Calculated properties

BiScTaO6 [P42nm] by DFT (r2SCAN) → reflection dip wavelength λ_dip 460 nm, reflectivity at the bottom of the spectral dip 14 %
Ru2ZnAl3 [P4/mmm] by DFT (r2SCAN) → reflection dip wavelength λ_dip 730 nm, reflectivity at the bottom of the spectral dip 47 %
Cu2CoO4 [Fd-3m] by r²SCAN+U → reflection dip wavelength λ_dip 410 nm, reflectivity at the bottom of the spectral dip 39 %
CsCl-type MgPd [Pm-3m] by DFT (r2SCAN) → reflection dip wavelength λ_dip 410 nm, reflectivity at the bottom of the spectral dip 43 %
Ba2Pt2In [Immm] by DFT (r2SCAN) → reflection dip wavelength λ_dip 400 nm, reflectivity at the bottom of the spectral dip 39 %
V5CrRu2 [I4/mmm] by DFT (r2SCAN) → reflection dip wavelength λ_dip 650 nm, reflectivity at the bottom of the spectral dip 58 %
CaHf3N4 [P63/mmc] by DFT (r2SCAN) → reflection dip wavelength λ_dip 440 nm, reflectivity at the bottom of the spectral dip 10 %
ScRhZnGa [F-43m] by DFT (r2SCAN) → reflection dip wavelength λ_dip 410 nm, reflectivity at the bottom of the spectral dip 35 %
EuGaAl3 [I4mm] by DFT (r2SCAN) → reflection dip wavelength λ_dip 650 nm, reflectivity at the bottom of the spectral dip 53 %
Zr4CuGa3 [Pmm2] by DFT (r2SCAN) → reflection dip wavelength λ_dip 520 nm, reflectivity at the bottom of the spectral dip 37 %
AsP [R-3m] by r²SCAN+rVV10 → reflection dip wavelength λ_dip 670 nm, reflectivity at the bottom of the spectral dip 45 %
Ce6Mg23As [Fm-3m] by DFT (r2SCAN) → reflection dip wavelength λ_dip 530 nm, reflectivity at the bottom of the spectral dip 58 %
Ba2AuGa4Ge3 [P-4m2] by DFT (r2SCAN) → reflection dip wavelength λ_dip 530 nm, reflectivity at the bottom of the spectral dip 54 %
Ca2MgPd3Sb4 [P-4m2] by DFT (r2SCAN) → reflection dip wavelength λ_dip 590 nm, reflectivity at the bottom of the spectral dip 31 %
Sr2BiSe4 [Pbam] by r²SCAN+rVV10 → reflection dip wavelength λ_dip 690 nm, reflectivity at the bottom of the spectral dip 15 %
Sr5In4Sn [P4/mmm] by DFT (r2SCAN) → reflection dip wavelength λ_dip 540 nm, reflectivity at the bottom of the spectral dip 51 %
HfZnGe2 [P4/nmm] by DFT (r2SCAN) → reflection dip wavelength λ_dip 490 nm, reflectivity at the bottom of the spectral dip 51 %
Ho3Cu4Si4 [Immm] by DFT (r2SCAN) → reflection dip wavelength λ_dip 540 nm, reflectivity at the bottom of the spectral dip 45 %
Sr2PdRhN2 [Pmmm] by DFT (r2SCAN) → reflection dip wavelength λ_dip 520 nm, reflectivity at the bottom of the spectral dip 26 %
Sc3AsN [Cmcm] by DFT (r2SCAN) → reflection dip wavelength λ_dip 540 nm, reflectivity at the bottom of the spectral dip 29 %
Nb2CrRh [P4/mmm] by DFT (r2SCAN) → reflection dip wavelength λ_dip 430 nm, reflectivity at the bottom of the spectral dip 54 %
Sc4IrPd2Sn [R-3m] by DFT (r2SCAN) → reflection dip wavelength λ_dip 490 nm, reflectivity at the bottom of the spectral dip 35 %
Nb3Pd2Cu [P4/mmm] by DFT (r2SCAN) → reflection dip wavelength λ_dip 450 nm, reflectivity at the bottom of the spectral dip 49 %
lanthanum diarsenide [Cmce] by r²SCAN+rVV10 → reflection dip wavelength λ_dip 440 nm, reflectivity at the bottom of the spectral dip 34 %